Computed values

## Zr6Tc5Au [Immm]
Ziman's formula (on r²SCAN's electron-phonon coupling, with PBEsol's spin-orbit correction) results
relative increase in electron-phonon resistivity with temperature at 300 K in r²SCAN (spin-orbit correction included, if any): 0.367 % per K

## Mg7Pd2Ga2 [C2/m], (11-1) surface
r2SCAN results
surface energy γ: 0.9 J/m2

## Hf2Ge [I4/mcm]
r2SCAN results
twice the first moment of the Eliashberg function α²F(ω) in r2SCAN: 79 meV²
ωln: 14.3 meV

## Fe2Zn [I4/mmm], (110) surface
r²SCAN+rVV10 results
surface energy γ: 2.2 J/m2

## Hf₄CN [Imma]
r2SCAN results
net magnetic moment μ: 0.0 μ_B/atom

## Ca3(BO3)P [P63/mmc]
derived from AMSET without the carriers' screening of phonons (r²SCAN's bands fitted to HSE06's, with spin-orbit coupling), and from the phonons' Boltzmann equation (r²SCAN) results
peak n-type ZT at 600 K with the lattice thermal conductivity scaled from 300 K: 0.1728

## Al₁₀Si₂O₁₉ [Pm]
HSE06 results
theoretical electronic band gap: 5.8 eV

## gold(I,III) chloride [P1̄]
r²SCAN+rVV10 results
incompressibility: 19 GPa

## (301) Ga₅Mg₂ surface [I4/mmm]
r2SCAN results
surface energy γ: 0.8 J/m2

## MnMoHf [Imma]
r²SCAN+DMFT at 600 K with a fixed double counting results
resistivity change with the assumed scattering rate scaled by 0.1: 58 %

## TaCu₃TeSe₂S [Cm]
r²SCAN+rVV10 with independent particles and HSE06's gap, at long wavelengths results
independent-particle birefringence Δn in the long-wavelength limit: 0.110
long-wavelength refractive index (IPA): 2.73

## PbLa2Se4 [I-42d]
r²SCAN+rVV10 results
incompressibility: 64 GPa

## Sc₃AsTe₃ [Pm3̄m]
r²SCAN+rVV10 results
enthalpy of formation: -1.4 eV per atom

## Ca2PtN2 [I4/mmm]
r2SCAN results
enthalpy of formation: -0.9 eV per atom

## ZrCo4B4 [P42/n]
r²SCAN, with independent particles results
film extinction coefficient at 365 nm: 2.25
n_film(365 nm): 2.55

## chalcopyrite silver gallium telluride, temperature: 300, bands: hse06, carriers: electrons, doping: 19
strained cells' stresses (r²SCAN+rVV10) results
longitudinal modulus CL as entered in AMSET: 73 GPa

## Al₃AgAs₂Te₂ [Fmm2]
r2SCAN results
enthalpy of formation: -0.4 eV per atom

## Ta₃In₂Cl₉ [C2/m]
r2SCAN results
enthalpy of formation: -1.4 eV per atom

## Mo₄Ta₃Ti₂ [I4/mmm], spin-orbit: if heavy
Ziman's formula (on r²SCAN's electron-phonon coupling, with PBEsol's spin-orbit correction) results
relative increase in electron-phonon resistivity with temperature at 300 K in r²SCAN (spin-orbit correction included, if any): 0.362 % per K

## LiGaGe [P63mc]
r²SCAN+rVV10 results
rigidity modulus: 48 GPa
E: 116 GPa

## NiSb2 [Pnnm]
r2SCAN results
theoretical electronic band gap: 0.0 eV

## Co₂FeSc [R3̄m]
r2SCAN results
mass density: 6.69 g/cm3
decomposition energy ΔEd (compound minus competing phases): 41 meV per atom
cohesive energy: 4.75 eV per atom

## (111) PtNi₄U surface [F4̄3m]
r2SCAN results
surface energy γ: 2.2 J/m2

## Sc₃LiO₄ [Pm3̄m]
r²SCAN, with independent particles results
film extinction coefficient at 365 nm: 0.20
n_film(365 nm): 0.91

## Ti₂AlO₅ [Cmc2₁]
r²SCANh results
net magnetic moment μ: 0.0 μ_B/atom

## Tb₃Ca₂Te₆ [C2/m]
r²SCAN+rVV10 results
enthalpy of formation: -1.8 eV per atom

## AlAg₂BS₄ [I4̄]
r2SCAN results
rigidity modulus: 23 GPa
E: 64 GPa

## W₂La₂O₉ [P2₁/c]
r2SCAN results
rigidity modulus: 50 GPa
E: 133 GPa

## Bi2MoO6 [Pca21]
r²SCAN+rVV10 results
rigidity modulus: 51 GPa
E: 118 GPa

## CdClF [P4/nmm]
HSE06 results
theoretical minimum direct band gap: 4.12 eV

## MoTa₇ [Cmmm]
r²SCAN+rVV10 results
rigidity modulus: 66 GPa
E: 181 GPa

## Zn₂MgTe₃ [Imm2], temperature: 300, mass of: Te, mass: 79.0
Boltzmann equation in r²SCAN+rVV10, with Te's mass set to 79 results
r2SCAN Boltzmann-transport lattice thermal conductivity κ_lat at 300 K, averaged over x, y and z, with the mass of one element artificially changed: 10.53 W/(m K)
r2SCAN Boltzmann-transport lattice thermal conductivity κl along the best-conducting direction at 300 K after mass substitution on one element: 11.29 W/(m K)
lowest directional κL at 300 K (r2SCAN, phonon BTE, mass of one element altered): 10.12 W/(m K)
κL,max/κL,min at 300 K (r²SCAN, BTE, mass of one element modified): 1.12
isotopically pure average lattice thermal conductivity at 300 K (r2SCAN, BTE, one element's mass changed): 10.82 W/(m K)
r²SCAN BTE mode-averaged phonon linewidth normalized by frequency at 300 K with mass substitution on one element: 1.13 %